First-principles data

vacant O site in a stack of (010)-oriented monoclinic HfO$_{2}$ between TiN(001) contacts with 7.5×10¹⁴ more O atoms per cm², 2.1 Å from the outermost atomic plane of the electrode at interface 2, coordinated by 2 Hf and 1 Ti, 9.4×10¹³ cm⁻² / HSE06 (remark: one site in one model; includes a wider rearrangement of the stack; not checked against measurements) / E^f at E$_{F}$ of the metal electrode, vs. O$_{2}$ molecules 2.59 eV / E(O in the electrode on an inner N site, that N displaced towards or into the interface) − E(O at this site) 2.02 eV / energy cost of moving oxygen from this site into an existing nitrogen vacancy in the electrode (negative when favourable) -2.15 eV / E(O moved to nearer interface) − E(O at this site) 0.33 eV